{"compound": "Lu4Zr3O12", "space_group": "P1", "method": "r²SCAN", "switching barrier upper bound [meV/atom]": 103, "polar well depth upper bound [meV/atom]": 103, "ideal switching field upper bound [MV/cm]": 54.9, "non-polar reference's energy above the crystal [meV/atom]": 103}